First-principles data

r2SCAN+rVV10 gives polar o-HfO2 with 6.25% of the cations replaced by Ca and 3.12% of the O sites left vacant as compensation (stress-free, one quasi-random Hf30Ca2O62 cell, uniform polarization reversal with the polar and spacer layers swapping roles) an anion switching displacement relative to the cations (mean) of 0.516 Å and an average dynamical charge per anion along the switching path of -1.96 e.
r2SCAN+rVV10 gives the polar o-phase of Hf0.5Zr0.5O2 (Pca2_1) with Ge substituting 6.25% of the cations and 1.56% of the O sites left vacant without charge compensation (stress-free, one quasi-random Hf15Zr15Ge2O63 cell, uniform polarization reversal through the tetragonal structure) (remark: the tetragonal structure is distorted) an anion switching displacement relative to the cations (mean) of 0.470 Å and an average dynamical charge per anion along the switching path of -1.98 e.